DFT results

* orthorhombic Ca2 Li1 Pt2 [Immm, orthorhombic]: PBEsol atomic volume 20.3 Å^3/atom
* orthorhombic Ba1 Cu1 Lu1 S3 [Cmcm, orthorhombic]: r2SCAN+rVV10 atomic volume 22.0 Å^3/atom